crystal & symmetry & functional & result \\
\hline
Cd2(BO3)(OH)·H2O & P1 & HSE06 & calculated direct gap Eg^dir 4.22 eV; calculated band gap with SOC 3.56 eV \\
PdSnS & P213 & r²SCAN & Pugh's ductility index (B/G) 2.09; speed of longitudinal sound waves 4.83 km s⁻¹; vt 2.61 km s⁻¹; average sound velocity 2.92 km s⁻¹; Debye temperature 322 K; minimum lattice thermal conductivity 0.77 W/(m K) \\